First-principles data

* monoclinic ordered LiMg2In0.5Ga1.5AlTe5 (P2, #3): r2SCAN+rVV10 density 4.29 g/cm³, energy relative to the most stable decomposition products 30 meV per atom, E_coh 3.21 eV atom⁻¹
* rhombohedral CoFe2TcO6 (R3, #146): r2SCAN+U with independent particles and r2SCAN+U's gap, where absorption reaches 1 per μm photon energy at α = 1 × 10⁴ cm⁻¹ 1.46 eV
* rhombohedral KNaTaWO6 (R3m, #160): DFT (r2SCAN) electron-phonon resistivity at 300 K 23 μΩ-cm
* Heusler Ru2TiAl, (331)-oriented surface: DFT (r2SCAN) electron work function 4.3 eV